As measured, SiO2 (phase not stated) has a mean surface energy of 0.307 J/m² (silica). Within PBE+D3(BJ), rutile-type silica(110) (5.9 Å thick layer) (remark: doubtful: it includes the strain energy of another functional's geometry) is found to have a γ_surf of 1.2 J/m2.